Within PBEsol, AgTaN2 in I-42d is found to have a volume of 14.4 Å³ per atom.
PtCu5Zn6 in Immm was studied in MACE-MPA-0 (machine-learned potential), where its volume equals 13.3 Å³ per atom.
Sr2CaAs2O8 in R-3m was studied in PBEsol, where its volume equals 13.5 Å³ per atom.
Within B3PW91, Ba2As3P3 in Cm is found to have a volume of 26.7 Å³ per atom.
IrNi2 in I4/mmm was studied in PET-OMAD-S (machine-learned potential), where its volume equals 11.7 Å³ per atom.
Within HSE06, Y2SSeH2 in P-3m1 is found to have a volume of 15.8 Å³ per atom.
SrMg2Ag4 in I4/mmm was studied in PBEsol, where its volume equals 20.6 Å³ per atom.
Within PBEsol, ZrCo2P2 in P-3m1 is found to have a volume of 13.7 Å³ per atom.
HfTa3Mn2Au18 in I4mm was studied in r²SCAN, where its volume equals 17.7 Å³ per atom.
CaNiRuGe2 in I-4m2 was studied in r²SCAN, where its volume equals 17.1 Å³ per atom.
Within BEEF-vdW, MnVSn2Se8 in P-1 (remark: not the ground state; doubtful: it relaxed to a cell whose proportions differ from the given one's by over 8%) is found to have a volume of 26.4 Å³ per atom.
Within r²SCAN, NiRu2Si2 in Pmma is found to have a volume of 13.6 Å³ per atom.
Within HSE06, GaAlTe3 in Cc is found to have a volume of 32.2 Å³ per atom.
Within HSE06, Cs2Rb2TeSSe4 in Cm is found to have a volume of 38.4 Å³ per atom.
AlSnS2 in R-3m was studied in PBEsol, where its volume equals 20.8 Å³ per atom.
Within rVV10, Pb4Cd2O4Br3Cl in P1 is found to have a volume of 23.4 Å³ per atom.